Computed values

compound, space group, system, method, remark, result
BiCuW2O8 (bismuth copper tungsten oxide), P-1, substitutional Nb impurity at the W site, HSE06, further charges may be stable, transition level above valence band (0/-1) 0.62 eV; transition level below conduction band (0/-1) 1.73 eV
HgCdS2 (mercury cadmium sulfide), Pna2_1, substitutional Co impurity at the Cd site, r2SCAN+rVV10 with HSE06 band edges, -, transition level above valence band (+1/0) 0.13 eV; transition level below conduction band (+1/0) 1.20 eV